{"formula": "interstitial F at the coincidence interface of Al-terminated θ-CuAl2(001) with Ti(0001)", "case": "solute coverage 1 atom per 1.08 nm², 3:15 coincidence cell, 15° rotation, Ti strained 0.1% and -3.6%", "xc": "RPBE", "remark": "not checked against measurements; an idealized interface, with no sites tried inside the Ti; the partner has distorted; may depend strongly on the coverage; the interface was relaxed in a higher electronic state", "most negative segregation energy from an interstitial site in bulk CuAl2 (negative if segregation is favoured) [eV]": -0.52}